At the Stillinger-Weber (force field) level, wurtzite HgSe [P6_3mc, hexagonal] shows a lowest zone-center optical phonon frequency (negative if imaginary) of 45.46 cm⁻¹.